Calculated properties

Si(100)-(2×1), with one H on each dimer atom, etch step (*Si)2(*SiH)SiF + HF(g) + H2O(g) → (*Si)2SiF2 + *SiH2 + H2O(g) (HF breaking the Si-Si dimer bond, with H2O as the proton's relay; doped with P; P in place of a subsurface Si, two bonds from the site), 1.18 nm² cell by r2SCAN+rVV10 (remark: a state is metallic, and so sensitive to the k-mesh; the saddle covers only part of the step) => change in outward dipole moment per cell from the initial surface to the transition state 0.44 e Å, Hirshfeld charge of the reacting F in the TS -0.16 e, Hirshfeld charge of the reacting O in the TS -0.08 e
β-Si3N4(0001) with 6.0 OH and 6.0 NH per nm², etch step (*N)2(*NH)SiF + HF(g) + HF(g) → (*N)(*NH)SiF2 + *NH + HF(g) (HF breaking the Si-N back bond (to *N), with a second HF as the proton's relay), 1.50 nm² cell by r2SCAN+rVV10 (remark: the surface is metastable, as it has a lower form) => change in outward dipole moment per cell after the reaction step and removal of any gaseous product, relative to the surface before the step 0.00 e Å
α-cristobalite SiO2(101) with 4.9 single silanols per nm², etch step (*O)3SiF + CF2(g) → (*O)2SiF-CF2-*O (CF2 inserting into the Si-O back bond), 1.63 nm² cell by r2SCAN+rVV10 => shift in the cell's outward dipole moment in the adsorbed-product state, referenced to the surface before the step -0.18 e Å